First-principles data

reaction cyclo[CH(Si)CHCHCHCH]* → (Cp)* + Si* on Si-terminated Mo3Si(110)
functional: rev-vdW-DF2
remark: this method missed its lab check
reaction barrier measured from the adsorbed reactant: 0.22 eV

surface decomposition of Si₂Cl₆* to SiCl₂SiCl₃* + Cl* on the Si termination of tetragonal-phase MoSi₂(112)
functional: optB88-vdW//rev-vdW-DF2
remark: the same calculation in rev-vdW-DF2 missed its lab check; the saddle is mainly another motion than the bond's breaking
reaction barrier measured from the adsorbed reactant: 0.30 eV
transition-state level on the energy profile, with the gas-phase reactant as zero: -0.43 eV

hfac ligand loss on Ru(0001) (Zn(C₂H₅)(hfac)* → Zn(C₂H₅)* + hfac*), hfac: hexafluoroacetylacetonate
functional: optB88-vdW//rev-vdW-DF2
remark: the same calculation in rev-vdW-DF2 missed its lab check; the saddle has no imaginary mode on a rigid slab
reaction barrier measured from the adsorbed reactant: 0.11 eV
transition-state level on the energy profile, with the gas-phase reactant as zero: -2.88 eV

the reaction AlH(hfac)* → AlH* + hfac* on Ir(111), hfac: hexafluoroacetylacetonate
functional: optB88-vdW//rev-vdW-DF2
remark: the same calculation in rev-vdW-DF2 missed its lab check; a bond is so stretched that an adsorbate may be little more than its pieces
reaction barrier measured from the adsorbed reactant: 1.61 eV

dissociation of adsorbed MoF₆ into adsorbed MoF₅ and F on NH-precovered Mo(110) (5.3 NH per nm²), 1.12 nm² surface supercell
functional: rev-vdW-DF2
remark: this method missed its lab check on clean surfaces' barriers; the layer rearranges into a higher form than its reference, and a lower one may exist; DFT didn't follow the whole path; the saddle is mainly another motion than the bond's breaking
reaction barrier measured from the adsorbed reactant: 0.03 eV

surface reaction CCHCHC_ads → CHCHC_ads + C_ads over Rh(111)
functional: RPBE//rev-vdW-DF2
reaction barrier measured from the adsorbed reactant: 1.58 eV

CH₄* decomposition to CH₃* + H* on the Si termination of C49-TiSi₂(021) in the a < c < b cell setting
functional: RPBE//rev-vdW-DF2
remark: the barrier may be too low, as DFT didn't follow the whole path
reaction barrier measured from the adsorbed reactant: 1.76 eV
transition-state level on the energy profile, with the gas-phase reactant as zero: 1.81 eV

CH₃NHCH₂* dissociation to CH₃NHCH* + H* at the (111) surface of copper
functional: rev-vdW-DF2
remark: this method missed its lab check
reaction barrier measured from the adsorbed reactant: 1.02 eV

the reaction cyclo[CH2CH2CHCHCH]* → CpH* + H* on W(110)
functional: r²SCAN+rVV10//rev-vdW-DF2
remark: the same calculation in rev-vdW-DF2 missed its lab check
reaction barrier measured from the adsorbed reactant: 0.16 eV

dissociation of adsorbed cyclo[C(CCH₃)CCCHCH] into cyclo[C(CCH₂)CCCHCH]* and H* on Ni/Si-terminated NiSi(111)
functional: rev-vdW-DF2
remark: this method missed its lab check
reaction barrier measured from the adsorbed reactant: 0.90 eV

NiCl₂* ⟶ NiCl* + Cl* at the Ni-terminated (100) facet of δ-phase Ni₂Si (lattice constants b < a < c)
functional: r²SCAN+rVV10//rev-vdW-DF2
remark: the same calculation in rev-vdW-DF2 missed its lab check
reaction barrier measured from the adsorbed reactant: 0.22 eV
transition-state level on the energy profile, with the gas-phase reactant as zero: -3.47 eV

the reaction cyclo[CCCHCHCHCH]* → CHCHCHCHCC* on Mo/N-terminated β-Mo2N(001)
functional: RPBE//rev-vdW-DF2
reaction barrier measured from the adsorbed reactant: 1.40 eV

CO₂(ads) → CO(ads) + O(ads) on Si-terminated NiSi₂(111)
functional: r²SCAN+rVV10//rev-vdW-DF2
remark: the same calculation in rev-vdW-DF2 missed its lab check; the top lies below the separated reactants or products
reaction barrier measured from the adsorbed reactant: 0.74 eV
transition-state level on the energy profile, with the gas-phase reactant as zero: 0.38 eV

reaction Ru(CH3C(O)CC(CH3)O)(acac)2* → Ru(acac)2* + CH3C(O)CC(CH3)O* on Ru/Si-terminated CsCl-type RuSi(110), acac: acetylacetonate
functional: RPBE//rev-vdW-DF2
reaction barrier measured from the adsorbed reactant: 0.36 eV

elementary step cyclo[CCHCHCHCH]* ⟶ cyclo[CCCHCHCH]* + H* on the Al-terminated (001) facet of θ-phase CuAl₂
functional: rev-vdW-DF2
remark: this method missed its lab check; the surface itself rearranges
reaction barrier measured from the adsorbed reactant: 1.33 eV

reaction CH3CH2C* → CH3CHC* + H* on Si-terminated ZrSi2(021) (axes c < a < b)
functional: rev-vdW-DF2
remark: this method missed its lab check
reaction barrier measured from the adsorbed reactant: 0.79 eV